* amorphous InGaZnO4 of low density (5.53 g/cm³), Zn atom (bonded to 4 O at 1.88 to 2.02 Å), defect-free, quenched sample 6: r²SCAN with semicore states (remark: such values missed their lab check; a learned potential made the glass) C_Q(⁶⁷Zn) 25.7 MHz